Computed values

* amorphous HfO2 with 6.7 OH groups/nm², surface Hf atom (bonded to 6 O, and to F of the adsorbate; 3.3 Å below the adsorbate-free surface's top heavy atom; one of 2 alike) beside intact adsorbed TaF5, surface coverage 0.84 nm⁻²: PBEsol ΔSCF on r2SCAN+rVV10 geometries (remark: its lab check passed, but had no case like this; one small patch, and a learned potential made the glass; its calibration, in a metal, may not carry over; less sure for a transition metal in a compound) Hf 4f7/2 BE (vs. E_vac of the adsorbate-free surface, one-point calibration to experiment) 20.42 eV